Relaxed structures from a DFT study of Ni(CO)4 adsorbed on Ni/Si-terminated NiSi(111) precovered with 3.5 CH3 per nm²

They can include metastable forms and reference structures, such as a clean host or a free molecule. Learned potentials proposed many of the starting structures, and made any amorphous part.

A slab (C4H12Ni42Si48), relaxed in rev-vdW-DF2 with the first 51 atoms held:
106
Lattice="12.2077 0 0 -3.6401 9.4845 0 0 0 25" pbc="T T F"
Si 10.925 0.632 6
Si 5.643 3.794 6
Si 0.36 6.955 6
Ni 10.224 2.833 6.214
Ni 4.942 5.995 6.214
Ni -0.341 9.156 6.214
Si 5.426 0.475 6.349
Si 0.144 3.637 6.349
Si 7.069 6.798 6.349
Si 1.746 1.488 6.425
Si 8.671 4.65 6.425
Si 3.389 7.811 6.425
Ni 3.874 2.291 6.56
Ni -1.409 5.453 6.56
Ni 5.516 8.614 6.56
Si 8.455 1.331 6.774
Si 3.172 4.492 6.774
Si -2.11 7.654 6.774
Ni 6.365 2.25 7.511
Ni 1.083 5.412 7.511
Ni 8.008 8.573 7.511
Ni -0.119 1.743 7.78
Ni 6.806 4.905 7.78
Ni 1.523 8.066 7.78
Si 9.998 2.662 8.517
Si 4.716 5.824 8.517
Si -0.567 8.985 8.517
Ni 2.372 1.702 8.731
Ni 9.297 4.863 8.731
Ni 4.015 8.025 8.731
Si 6.102 0.357 8.942
Si 4.499 2.505 8.866
Si 0.82 3.518 8.942
Si -0.783 5.667 8.866
Si 7.745 6.68 8.942
Si 6.142 8.828 8.866
Ni 8.229 1.16 9.077
Ni 2.947 4.321 9.077
Ni -2.336 7.483 9.077
Si 0.603 0.2 9.291
Si 7.528 3.361 9.291
Si 2.246 6.522 9.291
Ni 10.721 1.119 10.028
Ni 5.438 4.28 10.028
Ni 0.156 7.441 10.028
Ni 4.236 0.612 10.296
Ni -1.046 3.773 10.296
Ni 5.879 6.934 10.296
Si 2.147 1.531 11.033
Si 9.072 4.692 11.033
Si 3.789 7.854 11.033
Ni 6.712 0.573 11.243
Ni 8.355 6.891 11.247
Ni 1.413 3.732 11.277
Si 8.862 1.361 11.422
Si 3.572 4.513 11.429
Si -0.134 5.552 11.441
Si -1.705 7.68 11.447
Si 5.163 2.387 11.466
Si 6.811 8.705 11.47
Ni -3.251 9.479 11.544
Ni 7.311 3.177 11.576
Ni 2.029 6.335 11.575
Si -0.332 2.209 11.77
Si 6.609 5.384 11.763
Si 1.333 8.548 11.753
Ni 9.751 3.153 12.617
Ni 4.497 6.303 12.596
Ni -0.822 9.415 12.719
Ni 3.265 2.605 12.841
Ni -2.003 5.812 12.845
Ni 4.919 8.932 12.828
Si 6.52 0.275 13.634
Ni 0.475 5.644 13.625
Si 8.158 6.592 13.633
Ni 5.74 2.512 13.661
Si 1.211 3.405 13.658
Ni 7.394 8.848 13.677
Si 0.891 0.265 13.836
Ni -0.589 1.917 13.944
Si 7.848 3.247 13.94
Ni 6.412 5.015 13.926
Si 2.582 6.347 13.941
Ni 1.178 8.147 13.903
Si 9.466 1.193 13.987
Si 4.224 4.362 13.991
Si -1.004 7.428 14.192
Si 4.168 0.957 14.315
Si -1.173 4.189 14.311
Si 5.797 7.29 14.304
C -1.535 7.554 16.031
C 3.839 1.147 16.178
C 10.618 4.137 16.166
H -2.564 7.199 16.188
C 5.377 7.366 16.154
H 2.766 1.309 16.363
H 9.758 4.786 16.39
H 4.657 6.582 16.433
H 4.946 8.351 16.393
H -1.469 8.585 16.401
H 4.391 2.028 16.539
H 10.37 3.111 16.474
H -0.849 6.931 16.625
H 4.175 0.268 16.746
H 6.291 7.229 16.75
H -0.723 4.476 16.754

A slab (C4H12Ni42Si48), relaxed in rev-vdW-DF2 with the first 51 atoms held:
106
Lattice="12.2077 0 0 -3.6401 9.4845 0 0 0 25" pbc="T T F"
Si 10.925 0.632 6
Si 5.643 3.794 6
Si 0.36 6.955 6
Ni 10.224 2.833 6.214
Ni 4.942 5.995 6.214
Ni -0.341 9.156 6.214
Si 5.426 0.475 6.349
Si 0.144 3.637 6.349
Si 7.069 6.798 6.349
Si 1.746 1.488 6.425
Si 8.671 4.65 6.425
Si 3.389 7.811 6.425
Ni 3.874 2.291 6.56
Ni -1.409 5.453 6.56
Ni 5.516 8.614 6.56
Si 8.455 1.331 6.774
Si 3.172 4.492 6.774
Si -2.11 7.654 6.774
Ni 6.365 2.25 7.511
Ni 1.083 5.412 7.511
Ni 8.008 8.573 7.511
Ni -0.119 1.743 7.78
Ni 6.806 4.905 7.78
Ni 1.523 8.066 7.78
Si 9.998 2.662 8.517
Si 4.716 5.824 8.517
Si -0.567 8.985 8.517
Ni 2.372 1.702 8.731
Ni 9.297 4.863 8.731
Ni 4.015 8.025 8.731
Si 6.102 0.357 8.942
Si 4.499 2.505 8.866
Si 0.82 3.518 8.942
Si -0.783 5.667 8.866
Si 7.745 6.68 8.942
Si 6.142 8.828 8.866
Ni 8.229 1.16 9.077
Ni 2.947 4.321 9.077
Ni -2.336 7.483 9.077
Si 0.603 0.2 9.291
Si 7.528 3.361 9.291
Si 2.246 6.522 9.291
Ni 10.721 1.119 10.028
Ni 5.438 4.28 10.028
Ni 0.156 7.441 10.028
Ni 4.236 0.612 10.296
Ni -1.046 3.773 10.296
Ni 5.879 6.934 10.296
Si 2.147 1.531 11.033
Si 9.072 4.692 11.033
Si 3.789 7.854 11.033
Ni 6.712 0.573 11.243
Ni 8.355 6.891 11.247
Ni 1.413 3.732 11.277
Si 8.862 1.361 11.421
Si 3.572 4.513 11.429
Si -0.134 5.552 11.441
Si -1.705 7.68 11.447
Si 5.163 2.387 11.466
Si 6.811 8.705 11.47
Ni -3.251 9.48 11.544
Ni 7.311 3.177 11.576
Ni 2.029 6.335 11.575
Si -0.332 2.209 11.77
Si 6.609 5.384 11.763
Si 1.333 8.548 11.753
Ni 9.751 3.153 12.616
Ni 4.497 6.304 12.597
Ni -0.822 9.415 12.718
Ni 3.266 2.605 12.841
Ni -2.003 5.812 12.845
Ni 4.919 8.932 12.829
Si 6.521 0.274 13.634
Ni 0.475 5.644 13.625
Si 8.158 6.592 13.633
Ni 5.741 2.512 13.66
Si 1.212 3.405 13.658
Ni 7.394 8.848 13.676
Si 0.892 0.265 13.837
Ni -0.588 1.917 13.944
Si 7.849 3.248 13.94
Ni 6.412 5.015 13.926
Si 2.582 6.347 13.941
Ni 1.177 8.147 13.903
Si 9.467 1.193 13.987
Si 4.224 4.362 13.99
Si -1.003 7.429 14.192
Si 4.168 0.957 14.315
Si -1.173 4.189 14.311
Si 5.798 7.29 14.304
C -1.535 7.554 16.031
C 3.841 1.151 16.177
C 10.618 4.135 16.166
H -2.572 7.224 16.185
C 5.38 7.366 16.155
H 2.766 1.297 16.366
H 9.771 4.8 16.394
H 4.643 6.597 16.43
H 4.972 8.359 16.4
H -1.443 8.58 16.407
H 4.381 2.041 16.533
H 10.351 3.112 16.469
H -0.863 6.911 16.621
H 4.192 0.279 16.748
H 6.292 7.204 16.749
H -0.717 4.454 16.755

A slab (C4H12Ni42Si48), relaxed in rev-vdW-DF2 with the first 51 atoms held:
106
Lattice="12.2077 0 0 -3.6401 9.4845 0 0 0 25" pbc="T T F"
Si 10.925 0.632 6
Si 5.643 3.794 6
Si 0.36 6.955 6
Ni 10.224 2.833 6.214
Ni 4.942 5.995 6.214
Ni -0.341 9.156 6.214
Si 5.426 0.475 6.349
Si 0.144 3.637 6.349
Si 7.069 6.798 6.349
Si 1.746 1.488 6.425
Si 8.671 4.65 6.425
Si 3.389 7.811 6.425
Ni 3.874 2.291 6.56
Ni -1.409 5.453 6.56
Ni 5.516 8.614 6.56
Si 8.455 1.331 6.774
Si 3.172 4.492 6.774
Si -2.11 7.654 6.774
Ni 6.365 2.25 7.511
Ni 1.083 5.412 7.511
Ni 8.008 8.573 7.511
Ni -0.119 1.743 7.78
Ni 6.806 4.905 7.78
Ni 1.523 8.066 7.78
Si 9.998 2.662 8.517
Si 4.716 5.824 8.517
Si -0.567 8.985 8.517
Ni 2.372 1.702 8.731
Ni 9.297 4.863 8.731
Ni 4.015 8.025 8.731
Si 6.102 0.357 8.942
Si 4.499 2.505 8.866
Si 0.82 3.518 8.942
Si -0.783 5.667 8.866
Si 7.745 6.68 8.942
Si 6.142 8.828 8.866
Ni 8.229 1.16 9.077
Ni 2.947 4.321 9.077
Ni -2.336 7.483 9.077
Si 0.603 0.2 9.291
Si 7.528 3.361 9.291
Si 2.246 6.522 9.291
Ni 10.721 1.119 10.028
Ni 5.438 4.28 10.028
Ni 0.156 7.441 10.028
Ni 4.236 0.612 10.296
Ni -1.046 3.773 10.296
Ni 5.879 6.934 10.296
Si 2.147 1.531 11.033
Si 9.072 4.692 11.033
Si 3.789 7.854 11.033
Ni 6.712 0.568 11.247
Ni 1.429 3.735 11.243
Ni 8.338 6.894 11.277
Si 8.861 1.357 11.447
Si 3.579 4.522 11.421
Si -1.711 7.675 11.429
Si 6.791 8.714 11.441
Si 5.168 2.382 11.47
Ni 7.314 3.156 11.544
Si -0.12 5.548 11.466
Ni 0.386 0.012 11.575
Ni 2.029 6.338 11.576
Si -0.31 2.225 11.753
Si 6.593 5.371 11.77
Si 1.326 8.546 11.763
Ni 4.469 6.315 12.617
Ni -0.785 9.465 12.596
Ni 9.743 3.092 12.719
Ni 3.276 2.609 12.829
Ni -2.017 5.767 12.841
Ni 4.922 8.974 12.845
Si 6.515 0.269 13.633
Si 1.238 3.436 13.634
Ni 7.4 8.806 13.625
Ni 5.752 2.525 13.676
Ni 0.458 5.674 13.661
Si 8.136 6.567 13.658
Si 7.816 3.426 13.837
Si 0.939 0.025 13.94
Ni -0.465 1.824 13.903
Ni 6.336 5.079 13.944
Si 2.566 6.409 13.94
Ni 1.129 8.177 13.926
Si 4.184 4.355 13.987
Si -1.058 7.524 13.991
Si 9.562 1.105 14.192
Si 4.154 0.968 14.305
Si -1.115 4.119 14.315
Si 5.751 7.351 14.311
C 9.03 1.231 16.032
H 7.998 0.886 16.187
C 3.735 1.044 16.154
C -1.444 4.312 16.177
C 5.335 7.298 16.166
H 2.996 0.276 16.428
H 3.328 2.038 16.399
H 9.106 2.26 16.404
H 9.689 4.463 16.364
H 4.479 7.952 16.391
H -0.901 5.2 16.535
H 5.08 6.272 16.473
H 9.711 0.601 16.624
H 4.645 0.88 16.75
H -1.098 3.438 16.748
H 6.203 7.63 16.754

A slab (C4H12Ni42Si48), relaxed in rev-vdW-DF2 with the first 51 atoms held:
106
Lattice="12.2077 0 0 -3.6401 9.4845 0 0 0 25" pbc="T T F"
Si 10.925 0.632 6
Si 5.643 3.794 6
Si 0.36 6.955 6
Ni 10.224 2.833 6.214
Ni 4.942 5.995 6.214
Ni -0.341 9.156 6.214
Si 5.426 0.475 6.349
Si 0.144 3.637 6.349
Si 7.069 6.798 6.349
Si 1.746 1.488 6.425
Si 8.671 4.65 6.425
Si 3.389 7.811 6.425
Ni 3.874 2.291 6.56
Ni -1.409 5.453 6.56
Ni 5.516 8.614 6.56
Si 8.455 1.331 6.774
Si 3.172 4.492 6.774
Si -2.11 7.654 6.774
Ni 6.365 2.25 7.511
Ni 1.083 5.412 7.511
Ni 8.008 8.573 7.511
Ni -0.119 1.743 7.78
Ni 6.806 4.905 7.78
Ni 1.523 8.066 7.78
Si 9.998 2.662 8.517
Si 4.716 5.824 8.517
Si -0.567 8.985 8.517
Ni 2.372 1.702 8.731
Ni 9.297 4.863 8.731
Ni 4.015 8.025 8.731
Si 6.102 0.357 8.942
Si 4.499 2.505 8.866
Si 0.82 3.518 8.942
Si -0.783 5.667 8.866
Si 7.745 6.68 8.942
Si 6.142 8.828 8.866
Ni 8.229 1.16 9.077
Ni 2.947 4.321 9.077
Ni -2.336 7.483 9.077
Si 0.603 0.2 9.291
Si 7.528 3.361 9.291
Si 2.246 6.522 9.291
Ni 10.721 1.119 10.028
Ni 5.438 4.28 10.028
Ni 0.156 7.441 10.028
Ni 4.236 0.612 10.296
Ni -1.046 3.773 10.296
Ni 5.879 6.934 10.296
Si 2.147 1.531 11.033
Si 9.072 4.692 11.033
Si 3.789 7.854 11.033
Ni 6.712 0.573 11.243
Ni 8.355 6.892 11.247
Ni 1.413 3.733 11.277
Si 8.862 1.361 11.422
Si 3.572 4.513 11.429
Si -0.134 5.553 11.44
Si -1.705 7.681 11.447
Si 5.163 2.386 11.465
Si 6.811 8.705 11.47
Ni -3.251 9.48 11.544
Ni 7.311 3.177 11.575
Ni 2.029 6.335 11.575
Si -0.332 2.21 11.769
Si 6.609 5.384 11.763
Si 1.333 8.548 11.753
Ni 9.752 3.153 12.616
Ni 4.498 6.304 12.596
Ni -0.822 9.415 12.719
Ni 3.265 2.606 12.841
Ni -2.003 5.812 12.846
Ni 4.919 8.932 12.829
Si 6.521 0.275 13.635
Ni 0.475 5.643 13.625
Si 8.159 6.591 13.633
Ni 5.74 2.513 13.66
Si 1.211 3.404 13.658
Ni 7.394 8.847 13.676
Si 0.892 0.263 13.838
Ni -0.588 1.916 13.943
Si 7.849 3.247 13.94
Ni 6.413 5.016 13.926
Si 2.582 6.347 13.94
Ni 1.178 8.147 13.904
Si 9.467 1.194 13.988
Si 4.225 4.363 13.991
Si -1.004 7.429 14.191
Si 4.168 0.959 14.314
Si -1.174 4.188 14.31
Si 5.798 7.29 14.305
C -1.533 7.554 16.031
C 3.84 1.154 16.177
C 10.617 4.136 16.165
H -2.578 7.249 16.183
C 5.383 7.364 16.155
H 2.762 1.282 16.366
H 9.774 4.804 16.394
H 4.624 6.613 16.425
H 5.002 8.366 16.408
H -1.414 8.575 16.414
H 4.364 2.055 16.529
H 10.346 3.113 16.468
H -0.878 6.89 16.617
H 6.289 7.173 16.748
H 4.206 0.291 16.75
H -0.716 4.45 16.753

A slab (C8H12Ni43O4Si48), relaxed in rev-vdW-DF2 with the first 51 atoms held:
115
Lattice="12.2077 0 0 -3.6401 9.4845 0 0 0 27.5" pbc="T T F"
Si 10.925 0.632 6
Si 5.643 3.794 6
Si 0.36 6.955 6
Ni 10.224 2.833 6.214
Ni 4.942 5.995 6.214
Ni -0.341 9.156 6.214
Si 5.426 0.475 6.349
Si 0.144 3.637 6.349
Si 7.069 6.798 6.349
Si 1.746 1.488 6.425
Si 8.671 4.65 6.425
Si 3.389 7.811 6.425
Ni 3.874 2.291 6.56
Ni -1.409 5.453 6.56
Ni 5.516 8.614 6.56
Si 8.455 1.331 6.774
Si 3.172 4.492 6.774
Si -2.11 7.654 6.774
Ni 6.365 2.25 7.511
Ni 1.083 5.412 7.511
Ni 8.008 8.573 7.511
Ni -0.119 1.743 7.78
Ni 6.806 4.905 7.78
Ni 1.523 8.066 7.78
Si 9.998 2.662 8.517
Si 4.716 5.824 8.517
Si -0.567 8.985 8.517
Ni 2.372 1.702 8.731
Ni 9.297 4.863 8.731
Ni 4.015 8.025 8.731
Si 6.102 0.357 8.942
Si 4.499 2.505 8.866
Si 0.82 3.518 8.942
Si -0.783 5.667 8.866
Si 7.745 6.68 8.942
Si 6.142 8.828 8.866
Ni 8.229 1.16 9.077
Ni 2.947 4.321 9.077
Ni -2.336 7.483 9.077
Si 0.603 0.2 9.291
Si 7.528 3.361 9.291
Si 2.246 6.522 9.291
Ni 10.721 1.119 10.028
Ni 5.438 4.28 10.028
Ni 0.156 7.441 10.028
Ni 4.236 0.612 10.296
Ni -1.046 3.773 10.296
Ni 5.879 6.934 10.296
Si 2.147 1.531 11.033
Si 9.072 4.692 11.033
Si 3.789 7.854 11.033
Ni 1.438 3.721 11.214
Ni 6.707 0.595 11.258
Ni 8.328 6.893 11.296
Si 8.867 1.386 11.4
Si 5.158 2.397 11.427
Si -0.082 5.545 11.401
Si -1.714 7.704 11.422
Si 3.589 4.525 11.452
Ni 2.058 6.322 11.528
Si 6.804 8.725 11.451
Ni -3.246 9.483 11.55
Ni 7.318 3.186 11.573
Si -0.356 2.209 11.79
Si 1.338 8.541 11.758
Si 6.585 5.38 11.889
Ni 9.745 3.182 12.637
Ni -1.933 5.773 12.71
Ni -0.861 9.467 12.737
Ni 3.275 2.63 12.809
Ni 4.458 6.267 12.761
Ni 4.898 8.953 12.784
Si 1.198 3.431 13.546
Si 6.51 0.326 13.631
Ni 5.736 2.541 13.632
Ni 0.519 5.661 13.589
Si 8.014 6.651 13.671
Ni 7.383 8.879 13.668
Si 2.531 6.617 13.833
Si 0.845 0.41 13.851
Si 9.449 1.218 13.942
Ni 1.121 8.305 13.946
Ni -0.648 2.035 13.986
Si 7.848 3.228 13.967
Si -0.905 7.438 13.973
Si 4.141 4.258 14.21
Ni 6.307 5.099 14.213
Si 4.107 1.067 14.337
Si 5.648 7.478 14.403
Si -1.336 4.393 14.462
C 9.504 5.982 14.66
O -1.978 7.094 15.245
H 2.264 3.984 15.877
C 3.308 4.31 15.944
Ni 8.265 4.814 15.855
C 6.232 5.049 16.053
C 3.721 0.975 16.196
C 5.188 7.908 16.196
H 4.858 8.957 16.222
C -0.832 4.147 16.298
H 2.77 1.481 16.424
H 0.22 3.839 16.356
H 3.321 5.312 16.393
H -0.01 9.407 16.505
C 8.224 3.187 16.622
H 3.846 3.633 16.62
H 4.381 7.276 16.592
H 4.527 1.437 16.784
H 10.769 3.389 16.813
H -0.942 5.113 16.817
H 6.062 7.808 16.857
O 5.726 5.058 17.109
C 8.61 5.963 17.205
O 8.148 2.251 17.293
O 8.887 6.654 18.075

A slab (C8H12Ni43O4Si48), relaxed in rev-vdW-DF2 with the first 51 atoms held:
115
Lattice="12.2077 0 0 -3.6401 9.4845 0 0 0 27.5" pbc="T T F"
Si 10.925 0.632 6
Si 5.643 3.794 6
Si 0.36 6.955 6
Ni 10.224 2.833 6.214
Ni 4.942 5.995 6.214
Ni -0.341 9.156 6.214
Si 5.426 0.475 6.349
Si 0.144 3.637 6.349
Si 7.069 6.798 6.349
Si 1.746 1.488 6.425
Si 8.671 4.65 6.425
Si 3.389 7.811 6.425
Ni 3.874 2.291 6.56
Ni -1.409 5.453 6.56
Ni 5.516 8.614 6.56
Si 8.455 1.331 6.774
Si 3.172 4.492 6.774
Si -2.11 7.654 6.774
Ni 6.365 2.25 7.511
Ni 1.083 5.412 7.511
Ni 8.008 8.573 7.511
Ni -0.119 1.743 7.78
Ni 6.806 4.905 7.78
Ni 1.523 8.066 7.78
Si 9.998 2.662 8.517
Si 4.716 5.824 8.517
Si -0.567 8.985 8.517
Ni 2.372 1.702 8.731
Ni 9.297 4.863 8.731
Ni 4.015 8.025 8.731
Si 6.102 0.357 8.942
Si 4.499 2.505 8.866
Si 0.82 3.518 8.942
Si -0.783 5.667 8.866
Si 7.745 6.68 8.942
Si 6.142 8.828 8.866
Ni 8.229 1.16 9.077
Ni 2.947 4.321 9.077
Ni -2.336 7.483 9.077
Si 0.603 0.2 9.291
Si 7.528 3.361 9.291
Si 2.246 6.522 9.291
Ni 10.721 1.119 10.028
Ni 5.438 4.28 10.028
Ni 0.156 7.441 10.028
Ni 4.236 0.612 10.296
Ni -1.046 3.773 10.296
Ni 5.879 6.934 10.296
Si 2.147 1.531 11.033
Si 9.072 4.692 11.033
Si 3.789 7.854 11.033
Ni 6.73 0.572 11.216
Ni 1.445 3.751 11.215
Ni 8.355 6.894 11.278
Si 8.874 1.375 11.442
Si 3.577 4.522 11.402
Si -1.701 7.694 11.435
Si 6.806 8.717 11.406
Si 5.158 2.378 11.451
Ni 7.305 3.141 11.5
Si -0.099 5.551 11.464
Ni 0.395 0.054 11.639
Ni 2.034 6.36 11.585
Si 1.323 8.561 11.739
Si -0.304 2.248 11.76
Si 6.595 5.367 11.882
Ni 4.502 6.296 12.552
Ni -0.826 9.482 12.643
Ni 9.753 3.115 12.736
Ni 3.274 2.606 12.836
Ni -1.98 5.756 12.819
Ni 4.91 8.983 12.828
Si 6.518 0.331 13.579
Ni 5.728 2.558 13.642
Si 1.27 3.534 13.568
Si 8.223 6.622 13.633
Ni 7.378 8.785 13.593
Si 7.778 3.42 13.727
Ni 0.502 5.732 13.689
Ni -0.439 1.83 13.905
Ni 1.127 8.191 13.861
Si 4.16 4.385 13.971
Si -1.061 7.519 14.028
Si 2.67 6.446 14.051
Si -2.703 9.363 14.109
Si 9.561 1.122 14.16
Si 5.714 7.386 14.244
Si 4.186 0.952 14.296
Si -1.077 4.151 14.317
Ni 6.378 5.147 14.268
C 0.73 0.914 15.741
C 3.58 7.179 15.743
H -0.091 1.695 15.76
C 9.042 1.178 16.006
H 1.638 1.435 16.063
C 6.87 4.976 16.084
H 8.426 0.299 16.244
C 4.074 0.955 16.195
C -1.358 4.299 16.186
H 8.46 2.074 16.26
Ni 5.406 6.317 16.313
H -1.646 5.336 16.421
H 0.4 0.193 16.507
O 3.076 7.92 16.528
H 3.432 0.147 16.576
H 5.087 0.796 16.593
H 9.938 1.154 16.645
H 3.706 1.925 16.567
H 10.064 3.629 16.556
H -0.419 4.081 16.72
O 7.558 4.425 16.857
C 6.39 7.51 17.237
C 4.405 5.185 17.306
O 7.041 8.246 17.835
O 3.786 4.461 17.95

A slab (C8H12Ni43O4Si48), relaxed in rev-vdW-DF2 with the first 51 atoms held:
115
Lattice="12.2077 0 0 -3.6401 9.4845 0 0 0 27.5" pbc="T T F"
Si 10.925 0.632 6
Si 5.643 3.794 6
Si 0.36 6.955 6
Ni 10.224 2.833 6.214
Ni 4.942 5.995 6.214
Ni -0.341 9.156 6.214
Si 5.426 0.475 6.349
Si 0.144 3.637 6.349
Si 7.069 6.798 6.349
Si 1.746 1.488 6.425
Si 8.671 4.65 6.425
Si 3.389 7.811 6.425
Ni 3.874 2.291 6.56
Ni -1.409 5.453 6.56
Ni 5.516 8.614 6.56
Si 8.455 1.331 6.774
Si 3.172 4.492 6.774
Si -2.11 7.654 6.774
Ni 6.365 2.25 7.511
Ni 1.083 5.412 7.511
Ni 8.008 8.573 7.511
Ni -0.119 1.743 7.78
Ni 6.806 4.905 7.78
Ni 1.523 8.066 7.78
Si 9.998 2.662 8.517
Si 4.716 5.824 8.517
Si -0.567 8.985 8.517
Ni 2.372 1.702 8.731
Ni 9.297 4.863 8.731
Ni 4.015 8.025 8.731
Si 6.102 0.357 8.942
Si 4.499 2.505 8.866
Si 0.82 3.518 8.942
Si -0.783 5.667 8.866
Si 7.745 6.68 8.942
Si 6.142 8.828 8.866
Ni 8.229 1.16 9.077
Ni 2.947 4.321 9.077
Ni -2.336 7.483 9.077
Si 0.603 0.2 9.291
Si 7.528 3.361 9.291
Si 2.246 6.522 9.291
Ni 10.721 1.119 10.028
Ni 5.438 4.28 10.028
Ni 0.156 7.441 10.028
Ni 4.236 0.612 10.296
Ni -1.046 3.773 10.296
Ni 5.879 6.934 10.296
Si 2.147 1.531 11.033
Si 9.072 4.692 11.033
Si 3.789 7.854 11.033
Ni 6.722 0.587 11.24
Ni 1.441 3.727 11.248
Ni 8.339 6.904 11.316
Si 8.873 1.384 11.407
Si 5.175 2.386 11.423
Si 3.582 4.528 11.406
Si -0.085 5.552 11.386
Si -1.706 7.72 11.441
Si 6.83 8.724 11.43
Ni 0.42 0.022 11.596
Ni 7.325 3.186 11.561
Ni 2.054 6.348 11.581
Si -0.351 2.23 11.765
Si 1.332 8.553 11.759
Si 6.603 5.385 11.856
Ni 9.728 3.17 12.635
Ni 4.498 6.316 12.632
Ni -1.935 5.765 12.693
Ni 3.279 2.553 12.832
Ni 4.927 8.942 12.752
Ni -0.872 9.45 12.815
Si 6.56 0.29 13.604
Ni 5.767 2.517 13.596
Si 1.196 3.372 13.595
Ni 0.494 5.583 13.574
Ni 7.407 8.865 13.647
Si 8.028 6.637 13.706
Ni -0.651 1.982 13.909
Si 4.141 4.338 13.907
Ni 1.229 8.16 13.933
Si 9.454 1.175 13.965
Si 7.857 3.242 13.957
Si 2.567 6.304 13.973
Si -0.857 7.395 13.981
Ni 6.28 5.094 14.15
Si 0.895 0.367 14.17
Si 4.241 0.964 14.347
Si -1.387 4.357 14.445
Si 5.668 7.477 14.366
C 9.523 5.925 14.665
O -1.94 7.024 15.247
Ni 8.099 4.861 15.862
C 6.016 4.887 15.966
C 1.111 0.357 16.077
C 4.213 1.169 16.237
C 5.151 7.818 16.162
H 4.859 8.876 16.246
H 0.191 3.871 16.333
C -0.898 3.998 16.266
H 1.426 1.35 16.427
H -1.837 9.075 16.444
H 0.114 0.145 16.491
H 3.616 2.047 16.527
H 4.3 7.192 16.47
H 5.251 1.342 16.56
H 10.83 3.089 16.662
C 8.211 3.278 16.705
H 3.832 0.283 16.762
O 5.375 4.739 16.935
H -1.192 4.859 16.887
H 5.983 7.638 16.858
C 8.319 6.131 17.125
O 8.185 2.345 17.382
O 8.552 6.89 17.953

A slab (C8H12Ni43O4Si48), relaxed in rev-vdW-DF2 with the first 51 atoms held:
115
Lattice="12.2077 0 0 -3.6401 9.4845 0 0 0 27.5" pbc="T T F"
Si 10.925 0.632 6
Si 5.643 3.794 6
Si 0.36 6.955 6
Ni 10.224 2.833 6.214
Ni 4.942 5.995 6.214
Ni -0.341 9.156 6.214
Si 5.426 0.475 6.349
Si 0.144 3.637 6.349
Si 7.069 6.798 6.349
Si 1.746 1.488 6.425
Si 8.671 4.65 6.425
Si 3.389 7.811 6.425
Ni 3.874 2.291 6.56
Ni -1.409 5.453 6.56
Ni 5.516 8.614 6.56
Si 8.455 1.331 6.774
Si 3.172 4.492 6.774
Si -2.11 7.654 6.774
Ni 6.365 2.25 7.511
Ni 1.083 5.412 7.511
Ni 8.008 8.573 7.511
Ni -0.119 1.743 7.78
Ni 6.806 4.905 7.78
Ni 1.523 8.066 7.78
Si 9.998 2.662 8.517
Si 4.716 5.824 8.517
Si -0.567 8.985 8.517
Ni 2.372 1.702 8.731
Ni 9.297 4.863 8.731
Ni 4.015 8.025 8.731
Si 6.102 0.357 8.942
Si 4.499 2.505 8.866
Si 0.82 3.518 8.942
Si -0.783 5.667 8.866
Si 7.745 6.68 8.942
Si 6.142 8.828 8.866
Ni 8.229 1.16 9.077
Ni 2.947 4.321 9.077
Ni -2.336 7.483 9.077
Si 0.603 0.2 9.291
Si 7.528 3.361 9.291
Si 2.246 6.522 9.291
Ni 10.721 1.119 10.028
Ni 5.438 4.28 10.028
Ni 0.156 7.441 10.028
Ni 4.236 0.612 10.296
Ni -1.046 3.773 10.296
Ni 5.879 6.934 10.296
Si 2.147 1.531 11.033
Si 9.072 4.692 11.033
Si 3.789 7.854 11.033
Ni 6.709 0.58 11.229
Ni 1.428 3.738 11.243
Ni 8.353 6.885 11.225
Si 8.872 1.375 11.438
Si 5.146 2.395 11.444
Si 3.57 4.541 11.391
Si -0.138 5.554 11.43
Si -1.707 7.681 11.447
Ni 7.308 3.142 11.503
Ni 2.02 6.342 11.536
Si 6.792 8.707 11.489
Ni -3.26 9.478 11.549
Si -0.316 2.217 11.754
Si 1.339 8.553 11.752
Si 6.617 5.371 11.856
Ni 4.502 6.304 12.618
Ni 9.722 3.139 12.714
Ni -0.843 9.429 12.724
Ni 3.275 2.656 12.838
Ni 4.89 9.029 12.842
Ni -1.996 5.809 12.859
Si 6.483 0.329 13.613
Ni 5.73 2.561 13.626
Si 1.207 3.408 13.611
Ni 0.493 5.69 13.586
Si 8.204 6.705 13.58
Si 7.774 3.452 13.744
Ni 7.369 8.869 13.726
Si 0.879 0.288 13.85
Ni -0.59 1.922 13.905
Si 2.568 6.511 13.851
Ni 1.131 8.234 13.902
Si 4.198 4.418 14.048
Si 9.474 1.18 14.223
Ni 6.416 5.216 14.2
Si -1.012 7.436 14.201
Si 4.123 1.026 14.325
Si -1.097 4.201 14.322
Si 5.646 7.457 14.311
C 3.397 4.811 15.824
C 8.908 1.366 16.041
C 7.08 5.31 15.974
C -1.504 7.565 16.05
C 4.761 7.35 16.074
H 7.862 1.07 16.195
C 3.821 1.167 16.194
C -1.156 4.151 16.217
Ni 5.169 5.43 16.281
H -2.358 6.917 16.285
H -1.761 8.592 16.34
H 2.769 1.417 16.4
H 9.028 2.406 16.374
O 2.443 4.461 16.448
H 4.453 1.974 16.595
H -0.95 3.13 16.573
H 10.091 4.485 16.625
H -0.352 4.8 16.595
H 4.08 0.236 16.718
H 9.548 0.728 16.67
O 8.03 5.322 16.669
H -0.64 7.243 16.654
O 4.254 8.048 16.882
C 5.133 5.184 18.052
O 5.044 5.051 19.187
